We ran r2SCAN+rVV10 on zb-AlN:In,Y with In on 8.33% and Y on 8.33% of cation sites (fully relaxed Al40In4Y4N48 supercell, one special quasi-random structure) and found that its effective coordination number of N is 3.7 and its mean bond length of N is 1.922 Å.
We ran r2SCAN+rVV10 on AlN in the NaCl (B1) structure containing 4.17% calcium and 4.17% tin on the metal sites (fully relaxed Al44Ca2Sn2N48 supercell, one special quasi-random structure) and found that its effective coordination number of N is 5.8 and its mean bond length of N is 2.042 Å.
When zinc blende AlN with Sr on 16.7% of the cation sites and Ge on 16.7% of the cation sites (stress-free, one quasi-random Al32Sr8Ge8N48 cell) is calculated with r2SCAN+rVV10, the effective coordination number of N is 3.4 and the mean bond length of N is 1.908 Å.